(0001) face of wurtzite-structure ZnO after hydroxylation, carrying 5.6 OH bridges per nm², surface O atom (bonded to 3 Zn, and to Ga of the adsorbate; 0.1 Å above the adsorbate-free surface's top heavy atom) beside the adsorbed product of the step O-H* + O-GaMe2* → (O)2GaMe* + CH4 (earlier: GaMe3 binds at O-H and loses Me as CH4), coverage 0.92 per nm² by r2SCAN ΔSCF on r2SCAN+rVV10 geometries (remark: its lab check passed, but had no case like this; the slab has an unscreened polarization field; the product may have lower forms) → screening component of the substrate-referenced oxygen 1s binding-energy shift 0.04 eV